Calculated properties

orthorhombic Mg₃PdZn₂ [Cmmm, no. 65] by r2SCAN → real part of the dielectric constant at a wavelength of 633 nm -26, imaginary part of the dielectric function at 633 nm 17